Simulation summary

r2SCAN predicts that a V_O–F complex near the o-Hf0.5Zr0.5O2(100)/a-SiO2 interface (at a depth of 1.8 Å in orthorhombic Hf0.5Zr0.5O2, measured from interface 1) (remark: one site in one model; the same calculation in HSE06 missed its lab check) has a position of the +1/0 level above the valence-band top of orthorhombic Hf0.5Zr0.5O2 of 4.31 eV.